Q: What does r²SCAN+rVV10 give for B–Ba–Si–O glass (26.4 at.% B, 6.8 at.% Ba, 6.8 at.% Si and 60 at.% O) (remark: a learned potential made the glass)?
A: The mean Born charge (B) is 2.21 e, the mean Born charge (Ba) is 2.63 e, the mean Born charge (O) is -1.63 e and the mean Born charge (Si) is 3.23 e.

Task: estimate the r²SCAN+rVV10 result for amorphous Al68La32 oxide (remark: a learned potential made the glass).
Answer: electronic dielectric constant 3.31 and static dielectric constant 13.7